Calculated properties

* P₄Pd₂Sr₃Zn₂ (space group P3̄m1): r²SCAN volume-specific absorption cross-section σ_abs/V of a small sphere in H₂O (400–700 nm) 13 μm²/μm³, volume-specific absorption cross-section σ_abs/V of a small sphere in H₂O (700–1350 nm) 10 μm²/μm³
* AuBaIn₂Sn (space group Imm2): r²SCAN unscreened plasma energy of the conduction electrons 4.53 eV, minimum unscreened plasma energy over polarizations 3.46 eV, first (lowest) plasmon energy 10.79 eV, plasmonic quality factor −ε_1/ε_2 at 633 nm 0.17, opaque-surface solar absorptance α_sol 38 %, light transmittance τ_v of a 10 nm layer 26 %
* S₄SbY₅ (space group Immm): r²SCAN average net Bader charge per Y atom 1.73 e, average net Bader charge per Sb atom -1.84 e, average net Bader charge per S atom -1.70 e
* Br₄CsNbS (space group C2): r2SCAN+rVV10 electron effective mass for density of states calculations 2.3 m₀, N_C (300 K) 8.9e+19 cm⁻³, gap to the next-higher conduction band 0.70 eV, hole mass 2.7 m₀, density-of-states mass m_d* for holes 7.1 m₀, effective density of states at the valence band edge at 300 K 4.8e+20 cm⁻³